Computed values

r2SCAN+rVV10 gives an unsupported 10-cation-layer HfO₂ (110) slab cleaved from the monoclinic P21/c phase (uncovered surfaces) (remark: not checked against measurements) an average surface M–O_2c bond length of 1.98 Å, an average Bader charge of 2-fold coordinated surface O of -1.25 e, an average surface M–O_3c bond length of 2.10 Å and an average Bader charge of 3-fold coordinated surface O of -1.31 e.